According to HSE06 hybrid DFT, B7N3P3As (#44) (at 8 GPa) has a longest center-to-vertex distance in the P coordination polyhedron of 1.883 Å and a volume change of -3.253 %.
At the SevenNet-0 (machine-learned potential) level, Co8TiMn3Ga4 (#221) shows an atomic volume of 11.9 Å³/atom.